First-principles data

Sc2ZrFe9 (R-3m) was studied in r2SCAN, where its logarithmic volume derivative of the magnetic moment equals 0.85 and its hydrostatic bulk modulus equals 133 GPa.